compound	symmetry	method	result
ZrCo4B4	P42/n	r2SCAN	highest spin moment in any atom-centred sphere 0.70 μB
Ba6Mn5O16	Cmce	r2SCAN+U	highest spin moment in any atom-centred sphere 2.54 μB; energy change from the most favourable altermagnetic order to the most favourable competing order -0.3 meV per magnetic atom
ScZrFe2Si2C	Cm	r2SCAN	highest spin moment in any atom-centred sphere 0.84 μB
Sc2MnFe2	Pmmn	r2SCAN	highest spin moment in any atom-centred sphere 3.31 μB